Calculated properties

platinum diselenide, two-dimensional structure, in-plane strain: +3%, biaxial; DFT (r2SCAN); ionization energy 5.95 eV
Hf₃V₂ [P3m1]; DFT-PBEsol; volume 18.6 Å³/atom
CoPSe₃ [R3̄], pressure: 4 GPa; DFT (LDA); density of states within about 0.2 eV of the Fermi level 0.381 states/eV per atom
EuGaO₃ [C2/m]; DFT-PBEsol; density 6.521 g/cm³; mean distance to the nearest neighbour 1.975 Å; lattice constant a 12.90 Å; lattice constant b 3.667 Å; lattice constant c 5.814 Å; β of the conventional cell 93.07 °
LaRu3Si2 [P6/mmm]; DFT-PBE; density of states within about 0.2 eV of the Fermi level 0.873 states/eV per atom
L12 Ag₃In; rVV10; mean Fermi velocity 11.69 10⁵ m/s
PdNiGeSi [Pmn2₁], shear strain of +2.25% between the [100] and [010] directions; DFT-PBE; density of states within about 0.2 eV of the Fermi level 0.280 states/eV per atom; energy relative to the unstrained cell 1.868 meV/atom; shear stress 1.857 GPa
NbWSe2Te2 [P3m1], -1% biaxial strain in the (0001) plane; PBE+D3(BJ); density of states within about 0.2 eV of the Fermi level 0.618 states/eV per atom; energy relative to the unstrained cell 2.834 meV/atom; mean in-plane stress, positive in tension -1.778 GPa